Calculated properties

At the DFT-LDA level, an α-In2Se3-type Al2SSe2 monolayer ordered Se-Al-S-Al-Se upward (in a form that is polar, but stacked as AbBaC, on the polar form's lattice) (remark: not checked against measurements) shows an energy measured from that of the polar configuration of 9.71 meV per 5-atom cell.